{"formula": "non-crystalline In–Ga–Zn oxide with [In]:[Ga]:[Zn] = 1:3:2", "case": "Ga atom (bonded to 4 O; 3.98 Å from the defect) at an O vacancy (charge 0; the missing O was bonded to 3 Ga; nearest metals Ga at 1.6 Å, Ga at 2.5 Å, Zn at 2.6 Å, Ga at 2.6 Å and Ga at 3.3 Å)", "xc": "LAK on r2SCAN geometries", "remark": "such values missed their lab check; a learned potential made the glass", "quadrupole coupling C_Q of ⁷¹Ga [MHz]": 19.4}